Simulation summary

r2SCAN meta-GGA gives rhodium substituting for magnesium (Rh_{Mg}) (4-fold site) in Mg3Nb6O11 in P-3m1, no. 164 (on 1 of 6 sublattice sites) a net spin moment of the cell of 3 μB.
r2SCAN meta-GGA predicts that platinum substituting for palladium (Pt_{Pd}) in YPdAu4 in R3m, no. 160 (25% Pt substitution) has a lattice constant a of 5.439 Å, a lattice constant c of 13.34 Å, a mean distance from the doped site to its 6 nearest neighbours of 2.737 Å and a change in volume per atom of 0.181 %.
HSE06 hybrid DFT predicts that the (010) W5Ag3 surface in Immm, no. 71 (film 11.3 angstroms in thickness) has a work function of 4.97 eV.
SOGGA predicts that the (110) CaAuInGa surface in C2/m, no. 12 (film 8.2 angstroms in thickness) (remark: doubtful: it includes the strain energy of another functional's geometry) has a surface energy of 1.07 J/m².
mBEEF gives Hf3Zn2In in P4/mmm, no. 123 a computed band gap of 0.00 eV.
r²SCAN+D3(BJ) predicts that the neutral germanium vacancy (V_{Ge}) (site 3 of 3) in Mo2Ge3 in C2/m, no. 12 (molybdenum-rich, 30 atoms/cell) (remark: doubtful: it includes the strain energy of another functional's geometry) has a formation energy of 2.90 eV.
HSE06 hybrid DFT gives a neutral Ti-on-Ge antisite in Ti5Ge2Si in Fmmm (32-atom cell) a density of states within about 0.4 eV of the Fermi level of 0.689 states/eV per atom.
r2SCAN meta-GGA predicts that the (010) TiVO4 surface in Imm2, no. 44 (film 3.8 angstroms in thickness) (remark: doubtful) has an electron affinity of 4.61 eV.